Simulation summary

- HfPdSi(001) slab in Pnma, #62, 11.4 Å thick: PET-MAD-S 1.6 (machine-learned potential) surface energy per unit area 2.54 J m⁻²
- titanium monosilicide(100) slab in Cmmm, #65, 9.1 Å thick: PBEsol surface energy per unit area 1.77 J m⁻²
- NbNO(110) slab in I4<sub>1</sub>md, #109, 8.4 Å thick: LAK (remark: doubtful: it includes the strain energy of another functional's geometry) surface energy per unit area 1.43 J m⁻²
- TiW<sub>4</sub>(001) slab in C2/m, #12, 8.2 Å thick: PET-OMat-S (machine-learned potential) surface energy per unit area 3.60 J m⁻²
- TiSe in P63/mmc, (10-10) surface, 8.7 Å film: SevenNet-0 (machine-learned potential) surface energy per unit area 0.48 J m⁻²
- LiCoAs in P4/nmm, (001) surface, 12.1 Å film: LDA (remark: doubtful: it includes the strain energy of another functional's geometry) surface energy per unit area 0.47 J m⁻²
- PtNiSi<sub>2</sub>(010) slab in Pmc2<sub>1</sub>, #26, 5.9 Å thick: PBE surface energy per unit area 1.93 J m⁻²
- NaYBi(100) slab in I4/mmm, #139, 9.0 Å thick: PBE surface energy per unit area 0.72 J m⁻²
- In<sub>3</sub>As<sub>2</sub>Sb(100) slab in I-4m2, #119, 4.4 Å thick: SCAN (remark: doubtful: it includes the strain energy of another functional's geometry) surface energy per unit area 0.43 J m⁻²
- HfSiO4 in Cmmm, (010) surface, 9.7 Å film: BLYP (remark: doubtful: it includes the strain energy of another functional's geometry) surface energy per unit area 1.27 J m⁻²
- Al<sub>2</sub>NP(11-20) slab in R-3m, #166, 4.7 Å thick: PET-OMat-S (machine-learned potential) surface energy per unit area 1.08 J m⁻²
- ZnSnSb2 in I-42d, (110) surface, 8.8 Å film: PBE (remark: doubtful: it includes the strain energy of another functional's geometry) surface energy per unit area 0.43 J m⁻²
- alpha-tellurium(IV) oxide(001) slab, 7.4 Å thick: PBEsol surface energy per unit area 0.17 J m⁻²
- zirconium(IV) selenide(100) slab in Pca2<sub>1</sub>, #29, 10.0 Å thick: rSCAN (remark: doubtful: it includes the strain energy of another functional's geometry) surface energy per unit area 0.83 J m⁻²
- Fe<sub>3</sub>Ni(010) slab in Cmmm, #65, 3.9 Å thick: PBEsol surface energy per unit area 2.61 J m⁻²
- PdAu(100) slab in P4/nmm, #129, 5.7 Å thick: EAM (force field) surface energy per unit area 1.36 J m⁻²
- c-boron monophosphide(110) slab, 14.4 Å thick: PBE (remark: doubtful: it includes the strain energy of another functional's geometry) surface energy per unit area 2.02 J m⁻²
- HgSnCO(11-20) slab in R3m, #160, 3.6 Å thick: SevenNet-0 (machine-learned potential) surface energy per unit area 0.38 J m⁻²
- InYAl<sub>2</sub>N<sub>4</sub>(11-20) slab in P3m1, #156, 5.1 Å thick: PBEsol (remark: doubtful: it includes the strain energy of another functional's geometry) surface energy per unit area 1.43 J m⁻²
- InGa2Al2Sb5 in R3m, (11-20) surface, 6.6 Å film: r2SCAN surface energy per unit area 0.57 J m⁻²
- brookite titanium(IV) oxide(010) slab in Pbca, #61, 13.9 Å thick: LDA surface energy per unit area 1.35 J m⁻² [experimental value: TiO2 (brookite, Pbca): mean surface energy = 1 J/m² (calorimetry)]
- L12 ZnPt<sub>3</sub>(111) slab, 4.5 Å thick: PET-OMat-S (machine-learned potential) surface energy per unit area 1.42 J m⁻²
- L10 AuAg in P4/mmm, (110) surface, 4.1 Å film: MACE-MPA-0 (machine-learned potential) surface energy per unit area 0.84 J m⁻²
- In3GaN4 in R3m, (11-20) surface, 8.6 Å film: PBEsol+D3 (remark: doubtful: it includes the strain energy of another functional's geometry) surface energy per unit area 1.63 J m⁻²
- β-PtI2 in P21/c, (010) surface, 8.5 Å film: PET-OMAD-S (machine-learned potential) surface energy per unit area 0.34 J m⁻²
- Cd3F2Br4 in I4/mmm, (100) surface, 7.9 Å film: LDA surface energy per unit area 0.23 J m⁻²
- wurtzite magnesium telluride(10-10) slab in P6<sub>3</sub>mc, #186, 12.0 Å thick: WC (remark: doubtful: it includes the strain energy of another functional's geometry) surface energy per unit area 0.32 J m⁻²
- AgSe(110) slab in F-43m, #216, 10.5 Å thick: r2SCAN+D3(BJ) surface energy per unit area 0.46 J m⁻²
- copper silver sulfide(100) slab in Cmcm, #63, 7.8 Å thick: PBEsol surface energy per unit area 0.30 J m⁻²
- scheelite lanthanum orthoniobate(001) slab, 8.8 Å thick: PBE surface energy per unit area 0.63 J m⁻²
- rock-salt lead monoselenide(110) slab in Fm-3m, #225, 11.0 Å thick: PET-OMAD-S (machine-learned potential) surface energy per unit area 0.50 J m⁻²
- face-centered cubic elemental ruthenium(111) slab, 6.5 Å thick: RPBE (remark: doubtful: it includes the strain energy of another functional's geometry) surface energy per unit area 2.04 J m⁻²